DFT results

Crystal  Symmetry  Functional  Result  observed
AlN3Ti4 MAX phase  -  r2SCAN+D3  elastic constant C33 408 GPa; elastic constant C44 178 GPa; elastic constant C66 170 GPa  -
NZP-type O12P3RbTi2  -  LDA, Reuss's bound, as under hydrostatic pressure  K0 125 GPa  bulk modulus 104 GPa (R-3c, single crystal, high-pressure single-crystal XRD)
empressite (AgTe)  -  r2SCAN+rVV10  heat of formation -0.05 eV atom⁻¹  -
In(OH)3  R-3  r2SCAN+D3  heat of formation -1.40 eV atom⁻¹  In(OH)3 (Im-3): formation enthalpy -895 kJ/mol (298 K)